Simulation summary

LaPt8Sr3 (Cm), neutral C interstitial, 36-atom supercell / r2SCAN+D3(BJ)-ATM+SOC / density of states within about 0.4 eV of the Fermi energy: 0.489 states/eV per atom
Ta2SiGe (Pmm2), neutral Ta-on-Si antisite, 32-atom cell / r2SCAN / density of states within about 0.4 eV of the Fermi energy: 0.397 states/eV per atom
Al2CaPt3 (P6/mmm), neutral vacancy on the Pt sublattice, 36-atom supercell / r2SCAN+SOC / density of states within about 0.4 eV of the Fermi energy: 0.299 states/eV per atom
Al3Fe2Si (Fd-3m), Pt incorporated on the Fe sublattice, substituted fraction x = 1/8 / PBEsol / density of states within about 0.4 eV of the Fermi energy: 0.568 states/eV per atom / electron spin polarization in an energy window around EF: -0.72 % / total spin moment ms of the cell: 0.250 μB / max. atomic spin moment ms: 0.044 μB
La8AsTe4S3 (R-3m), neutral La vacancy (next to 1 As, 2 S and 3 Te), 32-atom cell / LDA / density of states within about 0.4 eV of the Fermi energy: 0.409 states/eV per atom
AlCaZn3 (I4mm), Ni incorporated on the Zn sublattice (4-fold site), substituted fraction x = 1/15 / PBEsol / density of states within about 0.4 eV of the Fermi energy: 0.440 states/eV per atom
HfTaNb2C4 (R3m), B substituting for C (next to 3 Hf and 3 Nb), 1 in 16 / PBEsol / density of states within about 0.4 eV of the Fermi energy: 0.315 states/eV per atom
Au12CrIn3 (P4/mmm) / PBEsol / density of states within about 0.4 eV of the Fermi energy: 0.378 states/eV per atom / electron spin polarization in an energy window around EF: -0.49 % / max. atomic spin moment ms: 3.738 μB
LaPPd (P63/mmc), Ca incorporated on the La sublattice, substituted fraction x = 1/8 / HSE06 (remark: doubtful) / density of states within about 0.4 eV of the Fermi energy: 0.128 states/eV per atom
C3Ge7Si4 (Cm) / LDA / density of states within about 0.4 eV of the Fermi energy: 0.090 states/eV per atom
Hf3N7Zr4 (C2/m), neutral C interstitial, 42-atom supercell / r2SCAN+D3(BJ)-ATM / density of states within about 0.4 eV of the Fermi energy: 0.285 states/eV per atom
FeHf4Pt (P4/mcc) / TM / density of states within about 0.4 eV of the Fermi energy: 1.031 states/eV per atom